PtTaRu2 in #225 / PBE / enthalpy of formation -0.06 eV atom⁻¹